DFT results

compound, functional, remark, Φ_Bn [eV], Φ_Bp [eV]
bcc Li(110)/hexagonal BaAgP(10-10) interface, r2SCAN+rVV10 with HSE06 band edges, this method failed a lab check: a barrier's change between two metals on one substrate, 0.27, 0.47